Simulation summary

We ran DFT (r2SCAN) on Mn3Al3SiGe2 (Fmm2, No. 42) and found that its cell volume per atom is 12.5 Å^3/atom. We ran hybrid DFT (HSE06) on AgAuAl2S4 (P2221) and found that its conduction-band effective mass is 0.22 m_e. When FrNa2Ag3Sb2 (R-3m) is calculated with PET-MAD-S 1.6 (machine-learned potential), the second-order elastic constant C44 is 15.25 GPa, the polycrystalline Poisson's ratio ν (Hill average) is 0.262, the longitudinal sound speed in the polycrystalline material is 2.440 km/s, the speed of sound (shear waves, polycrystal) is 1.386 km/s and the Debye temperature derived from elastic moduli is 144.7 K. When Pb4Zn4Se2Te3S3 (Pm, No. 6) (in the Pb4Sn4Se2Te3S3 lattice) is calculated with DFT (PBEsol), the average nearest-neighbour interatomic distance is 2.612 Å. When Ag2AlF5 (Immm, No. 71) is calculated with PET-MAD-S 1.6 (machine-learned potential), the cell volume per atom is 12.9 Å^3/atom. When rock-salt zirconium nitride is calculated with WC (remark: doubtful: it includes the strain energy of another functional's geometry), the E_form is -2.17 eV atom⁻¹. In the lab, it shows a formation enthalpy of -368.4 kJ/mol, or -1.909 eV/atom (298 K). We ran DSH on Na2MgSnS4 (I-42m, No. 121) and found that its theoretical direct gap Eg,dir is 4.098 eV. When Ba2ZrTiO6 (P4/mmm, No. 123) is calculated with DFT (PBEsol), the theoretical direct gap Eg,dir is 1.981 eV.